Computed values

Compound, Space group, Method, Result
C16H6Cu2N16, P21/c, r2SCAN+rVV10, "electrons per atom (filled shells, Cu 3d) 9.2; band centre from the valence band top (filled shells, Cu 3d) -2.24 eV; electrons per atom (filled shells, C 2p) 2.3; band centre from the valence band top (filled shells, C 2p) -5.28 eV; electrons per atom (filled shells, N 2p) 3.7; band centre from the valence band top (filled shells, N 2p) -3.99 eV"
C11H23FeN2SSi2, P-1, r2SCAN+rVV10, "electrons per atom (filled shells, N 2p) 4.1; band centre from the valence band top (filled shells, N 2p) -3.85 eV; electrons per atom (filled shells, H 1s) 0.7; band centre from the valence band top (filled shells, H 1s) -5.09 eV; electrons per atom (filled shells, Fe 3d) 6.2; band centre from the valence band top (filled shells, Fe 3d) -3.10 eV"
NaCaBiO3, C2/c, r²SCAN, "electrons per atom (filled shells, Bi 6s) 1.8; band centre from the valence band top (filled shells, Bi 6s) -8.91 eV; electrons per atom (filled shells, Bi 6p) 1.4; band centre from the valence band top (filled shells, Bi 6p) -4.15 eV; electrons per atom (filled shells, O 2p) 5.2; band centre from the valence band top (filled shells, O 2p) -2.64 eV"
YPt3Ga4, P4/mmm, r²SCAN, "electrons per atom (filled shells, Ga 4p) 2.1; band centre from the Fermi level (filled shells, Ga 4p) -4.07 eV"
Ba2TaNbO6, Fm-3m, r²SCAN, "electrons per atom (filled shells, O 2p) 5.0; band centre from the Fermi level (filled shells, O 2p) -5.96 eV"
V4AuSnC2, P-6m2, r²SCAN, "electrons per atom (filled shells, Sn 5p) 2.8; electrons per atom (filled shells, C 2p) 3.3; band centre from the Fermi level (filled shells, C 2p) -4.58 eV"
CsLuCdTe3, Cmcm, r2SCAN+rVV10, "electrons per atom (filled shells, Cs 5p) 6.0; band centre from the valence band top (filled shells, Cs 5p) -8.66 eV; electrons per atom (filled shells, Lu 5d) 1.9; electrons per atom (filled shells, Lu 4f) 14; band centre from the valence band top (filled shells, Lu 4f) -5.20 eV; electrons per atom (filled shells, Cd 4d) 10"
La4NiTe3, Cmmm, r2SCAN+rVV10, "electrons per atom (filled shells, Te 5s) 1.6; band centre from the Fermi level (filled shells, Te 5s) -11.79 eV; electrons per atom (filled shells, Te 5p) 4.4; band centre from the Fermi level (filled shells, Te 5p) -3.57 eV"
NdPdSn, Pnma, r²SCAN, "electrons per atom (filled shells, Sn 5p) 2.9; band centre from the Fermi level (filled shells, Sn 5p) -2.30 eV"
VCoIrAl, F-43m, r²SCAN, "electrons per atom (filled shells, Al 3p) 2.6; band centre from the Fermi level (filled shells, Al 3p) -4.02 eV"
Co2GeP, P21/c, r²SCAN, "electrons per atom (filled shells, P 3p) 3.5; band centre from the Fermi level (filled shells, P 3p) -5.35 eV"
SrLa2Mn3O9, P-3c1, r2SCAN+U, "electrons per atom (filled shells, La 5d) 1.1; band centre from the Fermi level (filled shells, La 5d) -4.15 eV; electrons per atom (filled shells, La 4f) 0.2; band centre from the Fermi level (filled shells, La 4f) -3.25 eV; electrons per atom (filled shells, Mn 3d) 4.9; band centre from the Fermi level (filled shells, Mn 3d) -4.52 eV"
Ag6MnSe4, I-42m, r²SCAN, "electrons per atom (filled shells, Ag 4d) 9.9; band centre from the Fermi level (filled shells, Ag 4d) -3.84 eV; electrons per atom (filled shells, Mn 3d) 5.4; band centre from the Fermi level (filled shells, Mn 3d) -2.90 eV; electrons per atom (filled shells, Se 4p) 4.9; band centre from the Fermi level (filled shells, Se 4p) -2.93 eV"
Ca2GeB2O7, P-421m, r²SCAN, "electrons per atom (filled shells, Ge 4s) 0.6; band centre from the valence band top (filled shells, Ge 4s) -7.76 eV; electrons per atom (filled shells, Ge 4p) 1.0; band centre from the valence band top (filled shells, Ge 4p) -4.63 eV; electrons per atom (filled shells, B 2p) 1.0; band centre from the valence band top (filled shells, B 2p) -4.81 eV"
ErPtGe2, Immm, r²SCAN, "electrons per atom (filled shells, Er 5d) 2.1; band centre from the Fermi level (filled shells, Er 5d) -3.22 eV; electrons per atom (filled shells, Pt 5d) 8.9; band centre from the Fermi level (filled shells, Pt 5d) -4.53 eV; electrons per atom (filled shells, Ge 4s) 1.4; band centre from the Fermi level (filled shells, Ge 4s) -9.35 eV"
Ce2VO2Se2, C2/m, r²SCAN, "electrons per atom (filled shells, Ce 5d) 1.3; band centre from the valence band top (filled shells, Ce 5d) -4.77 eV; electrons per atom (filled shells, Ce 4f) 1.2; band centre from the valence band top (filled shells, Ce 4f) -0.42 eV; electrons per atom (filled shells, V 3d) 3.6; band centre from the valence band top (filled shells, V 3d) -1.44 eV"
InSn3, I4/mmm, r²SCAN, "electrons per atom (filled shells, Sn 5p) 2.3; band centre from the Fermi level (filled shells, Sn 5p) -3.24 eV"
Hf2RuRh, Fm-3m, r²SCAN, "electrons per atom (filled shells, Hf 5d) 2.8; band centre from the Fermi level (filled shells, Hf 5d) -3.36 eV; electrons per atom (filled shells, Ru 4d) 7.4; band centre from the Fermi level (filled shells, Ru 4d) -3.04 eV; electrons per atom (filled shells, Rh 4d) 8.3; band centre from the Fermi level (filled shells, Rh 4d) -3.60 eV"
RbNiPu2S4, Cmcm, r²SCAN, "electrons per atom (filled shells, Rb 4p) 6.0; band centre from the Fermi level (filled shells, Rb 4p) -11.44 eV; electrons per atom (filled shells, Ni 3d) 8.7; band centre from the Fermi level (filled shells, Ni 3d) -1.83 eV; electrons per atom (filled shells, Pu 6d) 2.1; electrons per atom (filled shells, Pu 5f) 5.3"
Sc5GeO5, C2/m, r²SCAN, "electrons per atom (filled shells, O 2p) 5.0; band centre from the Fermi level (filled shells, O 2p) -5.61 eV"
Cs2LiGeBr5, Cmc21, r2SCAN+rVV10, "electrons per atom (filled shells, Cs 5p) 6.0; band centre from the valence band top (filled shells, Cs 5p) -6.96 eV; electrons per atom (filled shells, Ge 4s) 2.0; band centre from the valence band top (filled shells, Ge 4s) -5.93 eV; electrons per atom (filled shells, Ge 4p) 1.6; electrons per atom (filled shells, Br 4p) 5.6"
LaB3O6, C2/c, r²SCAN, "electrons per atom (filled shells, O 2p) 4.9; band centre from the valence band top (filled shells, O 2p) -3.05 eV"
Y2Cu7Ga3, P2/m, r²SCAN, "electrons per atom (filled shells, Y 4d) 2.2; band centre from the Fermi level (filled shells, Y 4d) -2.46 eV; electrons per atom (filled shells, Cu 3d) 9.7; band centre from the Fermi level (filled shells, Cu 3d) -3.30 eV; electrons per atom (filled shells, Ga 4s) 1.2; band centre from the Fermi level (filled shells, Ga 4s) -7.07 eV"
Zr2Co12B7, P-6, r²SCAN, "electrons per atom (filled shells, Zr 4d) 3.0; band centre from the Fermi level (filled shells, Zr 4d) -3.15 eV; electrons per atom (filled shells, Co 3d) 7.8; band centre from the Fermi level (filled shells, Co 3d) -2.14 eV; electrons per atom (filled shells, B 2p) 2.7; band centre from the Fermi level (filled shells, B 2p) -4.13 eV"
Ba3Bi2Se6, C2/m, r2SCAN+rVV10, "electrons per atom (filled shells, Ba 5p) 6.0; band centre from the valence band top (filled shells, Ba 5p) -12.20 eV; electrons per atom (filled shells, Bi 6s) 2.0; band centre from the valence band top (filled shells, Bi 6s) -10.07 eV; electrons per atom (filled shells, Bi 6p) 2.3; electrons per atom (filled shells, Se 4p) 5.0"
Na2PuSe2S, C2/m, r²SCAN, "electrons per atom (filled shells, Pu 6d) 2.4; electrons per atom (filled shells, Pu 5f) 5.1; band centre from the valence band top (filled shells, Pu 5f) -1.34 eV; electrons per atom (filled shells, Se 4p) 4.7; band centre from the valence band top (filled shells, Se 4p) -1.62 eV; electrons per atom (filled shells, S 3p) 4.7"
AgGa8Al2, P4/mmm, r²SCAN, "electrons per atom (filled shells, Ag 4d) 9.7; band centre from the Fermi level (filled shells, Ag 4d) -5.42 eV; electrons per atom (filled shells, Ga 4s) 1.2; band centre from the Fermi level (filled shells, Ga 4s) -5.60 eV; electrons per atom (filled shells, Ga 4p) 1.9; band centre from the Fermi level (filled shells, Ga 4p) -4.33 eV"
C10H18CoN2O8, P21/c, r2SCAN+rVV10, "electrons per atom (filled shells, N 2p) 2.9; band centre from the valence band top (filled shells, N 2p) -5.89 eV; electrons per atom (filled shells, H 1s) 0.6; band centre from the valence band top (filled shells, H 1s) -6.99 eV; electrons per atom (filled shells, Co 3d) 7.2; band centre from the valence band top (filled shells, Co 3d) -1.81 eV"
NaCl-type PrP, -, r2SCAN+rVV10, "electrons per atom (filled shells, Pr 5d) 2.0; electrons per atom (filled shells, P 3p) 3.9; band centre from the Fermi level (filled shells, P 3p) -1.81 eV"
Ho2Co3Ge5, C2/c, r²SCAN, "electrons per atom (filled shells, Ho 5d) 2.3; band centre from the Fermi level (filled shells, Ho 5d) -3.21 eV; electrons per atom (filled shells, Co 3d) 8.0; band centre from the Fermi level (filled shells, Co 3d) -1.90 eV; electrons per atom (filled shells, Ge 4s) 1.4; band centre from the Fermi level (filled shells, Ge 4s) -9.20 eV"
Ba3Er4O9, R32, r²SCAN, "electrons per atom (filled shells, Ba 5p) 5.9; band centre from the valence band top (filled shells, Ba 5p) -10.95 eV; electrons per atom (filled shells, Er 5d) 1.3; band centre from the valence band top (filled shells, Er 5d) -1.92 eV; electrons per atom (filled shells, O 2p) 5.1; band centre from the valence band top (filled shells, O 2p) -1.27 eV"
LaRu3Ga2, P6/mmm, r²SCAN, "electrons per atom (filled shells, La 5d) 2.1; band centre from the Fermi level (filled shells, La 5d) -2.54 eV; electrons per atom (filled shells, La 4f) 0.2; band centre from the Fermi level (filled shells, La 4f) -1.62 eV; electrons per atom (filled shells, Ru 4d) 7.3; band centre from the Fermi level (filled shells, Ru 4d) -2.28 eV"